{"compound": "Si(001)(2×1)-H", "system": "band of the wag of GeH2 bonded to two Si (mixed with the twist of GeH2 bonded to two Si; one mode per cell) at the reacting site before the step H* + H* → H2(g) (with one atom from each of two neighbouring top atoms that aren't dimerised (SiH-H and GeH-H); each site atom also has an outer H), in-plane cell area of 2.4 nm²", "method": "r²SCAN+rVV10", "remark": "not checked against measurements; this method's intensities are noisy on Si and Ge, and weak ones by twofold or more", "IR intensity per cell with the field normal to the surface [km/mol]": 0.1}
{"compound": "Si₄O₅N₂ (amorphous)", "system": "one H2O molecule, at rest in the deepest energy well of a single cell, centered 2.82 Å from the closest atom of the undisturbed matrix, with a closest contact of 2.04 Å between H and O", "method": "r²SCAN+rVV10", "remark": "a learned potential made the glass; for the intact gas, which may also react with the glass", "guest harm. vib. freq. (7th highest, glass fixed) [cm⁻¹]": 140, "guest harm. vib. freq. (8th highest, glass fixed) [cm⁻¹]": 110, "guest harm. vib. freq. (9th highest, glass fixed) [cm⁻¹]": 90}
{"compound": "baddeleyite-type hafnia", "system": "ruthenium at an interstitial site (Ruᵢ), N↑ − N↓ equivalent to 0 μB at q = 0 and 1 μB at q = -1, higher-lying local minimum at q = -1", "method": "HSE06", "remark": "one charge is never the lowest (negative U)", "acceptor level (0/-) above Ev [eV]": 5.45, "acceptor level (0/-) below Ec [eV]": 0.27}
{"compound": "monoclinic zirconium dioxide", "system": "tellurium substitutional on oxygen (Te_{O}), at the O site with 3 Zr neighbors (average distance 2.09 Å), spin moment 0 μB in the +2 charge state and 1 μB in the +1 charge state, with the +1 charge state in a metastable structure", "method": "HSE06", "remark": "it has rearranged away from the named sites; one charge is never the lowest (negative U)", "double donor level (2+/+) above Ev [eV]": 3.38, "double donor level (2+/+) below Ec [eV]": 1.91}
{"compound": "amorphous InGaZnO4 of low density (5.53 g/cm³)", "system": "O atom (bonded to 2 In and 2 Ga; 3.10 Å from the defect) at an O vacancy holding one H (charge +1; as H on metal; the missing O was bonded to 2 In and 1 Ga; nearest metals In at 2.0 Å, In at 2.2 Å, Ga at 2.9 Å, Ga at 3.1 Å and Zn at 3.2 Å)", "method": "r2SCAN", "remark": "such values missed their lab check; a learned potential made the glass", "NQCC C_Q for ¹⁷O [MHz]": 3.07, "electric-field-gradient (EFG) asymmetry η": 0.51}
{"compound": "cubic In₃AlAs₄", "space_group": "P4̄3m", "system": "tantalum at an interstitial site (Taᵢ), alloy with an ordered atomic arrangement", "method": "r²SCAN+rVV10 with HSE06 band edges", "remark": "a lower state may be missing; spin-orbit coupling matters here, and is left out; less sure for a partly filled d or f shell; an unsure finite-size correction; a charge may not be stable", "transition level (4+/3+) above Ev [eV]": 0.34, "transition level (4+/3+) below Ec [eV]": 0.69}
{"compound": "adsorbate-free amorphous Al₂O₃", "system": "reaction O-[C4H12NSi]* + HfCl4 → O-HfCl3* + [C4H12NSi]Cl* at a full inhibitor layer of (dimethylamino)trimethylsilane (bound by SiMe3(NMe2) → SiC4H12N* + CH3*; 0.9 per nm²), A = 1.11 nm² per cell", "method": "optB88-vdW//r²SCAN+rVV10", "remark": "not checked against measurements; one patch of a glass that a learned potential made", "ΔE, separated reactants → adsorbed products [eV]": -1.31}
{"compound": "OH-terminated amorphous SiO₂ (4.1 OH nm⁻²)", "system": "reaction O-[C6H12BO2]* + MoO2Cl2 → O-MoOCl2(O[C6H12BO2])* at a full inhibitor layer of pinacolborane (bound by HBpin + H* → BC6H12O2* + H2; 2.8 per nm²), less one molecule per cell,, A = 1.45 nm² per cell", "method": "r²SCAN+rVV10", "remark": "one patch of a glass that a learned potential made; the slab has a lower form", "atoms-in-molecules (AIM) charge of the reacting B atom at the transition state [e]": 2.42, "atoms-in-molecules (AIM) charge of the reacting Mo atom at the transition state [e]": 2.56}
{"compound": "reaction cymene* + O* → cyclo[C(CH(CH2)(CH3))CHCHC(CH3)CHCH]* + OH* on Ru(10-15)", "system": "cymene: p-cymene", "method": "rev-vdW-DF2", "C–H distance in the transition state, breaking bond [Å]": 1.52, "H-O bond length in the transition state (forming bond) [Å]": 1.23, "imaginary frequency of the transition state (magnitude, rigid slab) [cm⁻¹]": 1408, "net Bader charge of the adsorbate at the transition state [e]": -1.03, "ΔE_ZPE‡ for the forward reaction [eV]": -0.17}
{"compound": "cubic copper (Cu)", "space_group": "Fm3̄m", "system": "decohesion at a (111) layer of titanium atoms substituting for copper, titanium sheet concentration 4.52/nm², equivalent to 1 in every 4 primitive planar cells, neutral supercell, split at an interlayer distance of 2.06 Å", "method": "RPBE on rescaled r²SCAN geometries", "remark": "not checked against measurements", "rigid ΔW_sep per Ti atom (doped minus pure crystal) [eV]": 0.13, "σ_max of the rigid traction–separation curve (estimated at the r²SCAN peak position) [GPa]": 17.7, "relative shift of the maximum traction from the pure-crystal value, estimated at the opening of maximum traction in r2SCAN [%]": 1.9}
{"compound": "monoclinic HZO (HfZrO₄)", "space_group": "Pc", "system": "magnesium at an interstitial site (Mgᵢ), ordered alloy, lowest-energy configuration along the migration path", "method": "r2SCAN", "remark": "a rival form or path lies close; not checked against measurements", "minimum eigenvalue of the elastic dipole tensor P(q = +2), electron chemical potential at the VBM (positive for a defect that expands the host) [eV]": 13.1, "middle of the three eigenvalues of the elastic dipole P, charge state q = +2, Fermi level pinned at the VBM, P > 0 for expansion [eV]": 16.2, "P1 in the +2 charge state for EF = Ev (elastic dipole principal values ordered P1 ≥ P2 ≥ P3, positive for dilatation of the crystal) [eV]": 31.8}
{"compound": "TS2 for cleavage of the Si–N bond of Si(OH)₃–N(SiH₃)₂ (silicon nitride cluster model) by aqueous NH₃", "system": "3 further explicit waters, etchant at 1 mol/L, associative path; at this point: Si-N breaks", "method": "ωB97M-V/SMD//B3LYP-D4", "Si-N WBO (bond to leaving group)": 0.24, "net atomic charge of the silicon centre from intrinsic atomic orbitals [e]": 1.82, "IAO partial charge of the leaving nitrogen atom [e]": -1.12}